First-principles data

When Ag2MnAlS4 (I-4) is calculated with r²SCAN, the magnetisation is 0.27 T and the spin polarisation at Fermi level is 100 %. We ran r²SCAN on Au2PdSr8 (C2/m, No. 12) and found that its resistivity times mean free path along worst axis is 52.9 ×10⁻¹⁶ Ω m². We ran r²SCAN+U on MoCuSbO6 (P42nm, No. 102) and found that its site moments (Cu) is 0.70 μB and its site moments (Mo) is -0.55 μB. When ordered Hf0.5Ti0.5Se2 (C2/m, No. 12) is calculated with r²SCAN+rVV10, the states at Fermi level with spin-orbit coupling is 0.05 per eV per atom.